DFT results

- BiLi$_2$RbBr$_3$Cl$_3$ (space group P1), +1% (100) biaxial strain, out-of-plane dimension fixed: GW (G₀W₀@r2SCAN) calculated lowest direct bandgap 5.794 eV
- AlZnNiZr (space group P-3m1), keeping the ZrNiAuAl lattice: r2SCAN meta-GGA density of states within about 0.2 eV of the Fermi energy 0.541 states/eV per atom